Calculations on an interstitial B atom in low quartz (silicon dioxide) (M_tot = 1 μ_B at q = +2, M_tot = 0 μ_B at q = +1, metastable state at q = +1) with DD-r²SCAN (remark: one charge is never the lowest (negative U)) yield a mass-weighted displacement ΔQ between the charge states (+2/+1) of 6.88 amu^½ Å and a largest displacement of an atom between the charge states (+2/+1) of 0.74 Å. With PBEsol on HSE06 geometries, we obtain for Hg on Hf's site in monoclinic HfO2 (P21/c) (charge -1, spin 1/2, about C1 symmetry, nucleus: Hg with 6 O at 2.12 to 2.40 Å, part of the defect, 2.21 Å from the atom with the most spin) a net spin on the atom (in its Voronoi cell) of 0.198 electrons.